Computed values

compound; space group; case; functional; result
rhombohedral Cu2Si5; No. 166; spin polarization neglected; r2SCAN meta-GGA; volume per atom 17.5 Å^3/atom
monoclinic BaGa2GeTe5; No. 4; -; r2SCAN meta-GGA; calculated band-gap energy 0.75 eV
AlRhZrO5; Cc; -; r2SCAN meta-GGA; enthalpy of formation -2.61 eV per atom
Cd2NiO2(OH)2; R-3m; -; r2SCAN meta-GGA; enthalpy of formation -1.10 eV per atom
cubic ZnSc2Se4; No. 227; -; r²SCAN+rVV10; enthalpy of formation -1.63 eV per atom
orthorhombic Al2VO4; No. 74; -; r2SCAN meta-GGA; "maximum local magnetic moment 2.07 Bohr magnetons; spontaneous magnetization 0.00 T; energy of the lowest non-ferromagnetic order relative to the ferromagnetic state -293 meV per magnetic atom"
monoclinic CoAlCrBSe6; No. 12; -; r²SCAN+rVV10; "density ρ 5.43 g cm⁻³; energy relative to competing phases 90 meV atom⁻¹; cohesion energy 4.03 eV per atom; DOS(EF) 0.36 per eV per atom"
hexagonal Ni3RuSb3; No. 178; -; r²SCAN+rVV10; "density ρ 9.42 g cm⁻³; energy relative to competing phases 65 meV atom⁻¹; cohesion energy 4.43 eV per atom; DOS(EF) 0.55 per eV per atom"
Al2Ti3O5; Pmma; -; r²SCAN+U; volume per atom 10.5 Å^3/atom
trigonal InGa2Ge3; No. 164; -; r2SCAN meta-GGA; volume per atom 22.6 Å^3/atom
monoclinic ZnAlN; No. 9; -; r2SCAN meta-GGA; net magnetization 0.00 Bohr magnetons per atom
Na6WO6; R-3; -; HSE06 hybrid DFT; calculated band-gap energy 4.49 eV